Computed values

tetragonal Al6As5Sb (P-4m2, No. 115) by r2SCAN+D3(BJ)-ATM+SOC -> calculated largest energy gap near the Fermi level 1.280 eV, calculated electronic gap between occupied and empty levels 1.280 eV
monoclinic CsTaP2O8 (C2/m, No. 12), point defect Ge_P, 1 of 6 replaced by r2SCAN+rVV10 -> calculated largest energy gap near the Fermi level 3.247 eV, calculated electronic gap between occupied and empty levels 0.746 eV
rhombohedral BiAlO3 (R3c, No. 161), point defect Pd_Al, 1 of 8 replaced by evGW0@r2SCAN -> calculated largest energy gap near the Fermi level 2.709 eV, calculated electronic gap between occupied and empty levels 2.709 eV
monoclinic Ag2HgSnSTe3 (Cm, No. 8) by HSE03 -> calculated largest energy gap near the Fermi level 0.260 eV, calculated electronic gap between occupied and empty levels 0.260 eV
monoclinic ordered Sn0.5Ge0.5Si2N4 (Pm, No. 6) by HSE06@PBE -> calculated largest energy gap near the Fermi level 4.282 eV, calculated electronic gap between occupied and empty levels 4.282 eV
trigonal TlMnAlF6 (P312, No. 149), point defect O_F, 1 of 18 replaced by HSE06 -> calculated largest energy gap near the Fermi level 3.585 eV, calculated electronic gap between occupied and empty levels 3.585 eV, net magnetic moment of the simulation cell (spin only) 14 Bohr magnetons, maximum local spin moment 4.466 Bohr magnetons
trigonal HgAsP (P3m1, No. 156) by BEEF-vdW -> calculated largest energy gap near the Fermi level 0.509 eV, calculated electronic gap between occupied and empty levels 0.509 eV
Y2ScGaN4 (C2/m), neutral Sc-on-Ga antisite, 32-atom cell by DD-r2SCANH -> calculated largest energy gap near the Fermi level 1.577 eV, calculated electronic gap between occupied and empty levels 1.577 eV
chalcostibite CuSbS2 by SCAN0 -> calculated largest energy gap near the Fermi level 2.403 eV, calculated electronic gap between occupied and empty levels 2.403 eV [expt.: band gap 1.5 eV (direct, p-type)]
monoclinic GaAlNSb (Cc, No. 9), point defect C_N, 1 of 8 replaced by r2SCAN -> calculated largest energy gap near the Fermi level 0.770 eV, calculated electronic gap between occupied and empty levels 0.000 eV
monoclinic ordered GeS0.25Se0.5Te0.25 (Pm, No. 6), point defect Ga_Ge (next to 2 Se and 1 Te), Ga doping level: 6.25% by r2SCAN+rVV10 -> calculated largest energy gap near the Fermi level 0.370 eV, calculated electronic gap between occupied and empty levels 0.000 eV
triclinic GaSeS (P1, No. 1), point defect As_Se (3-fold site), As doping level: 12.5% by HSE06 -> calculated largest energy gap near the Fermi level 1.520 eV, calculated electronic gap between occupied and empty levels 0.000 eV